Computed values

monoclinic Sb6SSe3Te5 (Cm, #8), two-dimensional structure, 2 layers by r2SCAN+D4 (remark: doubtful) → electron affinity 4.43 eV
WAl5 (P6322) by TPSS → DOS within ~0.4 eV of EF 0.186 states/eV per atom
tetragonal TiNiAl5 (P4/mmm, #123), Pt dopant on a Ni site, 1 in 4 by SevenNet-0 (machine-learned potential) → substitutional energy -0.82 eV
Pt2Ag (P-3m1), (10-11) surface, 13.6 Å film by DFT (PBEsol) → work function Φ 5.27 eV
Sr2SbBr, thin film exposing the (001) face, about 10 Å thick ({100} on the underlying cubic axes), with As for the outermost Sb by HISS → ionization potential 3.95 eV
monoclinic In3Ga2Sn2 (1 0 0) (C2/m, #12), 5.1 Å film by r2SCAN+SOC → work function Φ 4.23 eV
YNi2Ga, thin film exposing the (11-20) face, about 12 Å thick (on the ordered crystal's own axes) by vdW-DF-cx → computed energy gap 0.00 eV
orthorhombic bismuth metasilicate (Cmc2_1, #36) by DFT (PBEsol) → mean atomic volume 13.8 Å³/atom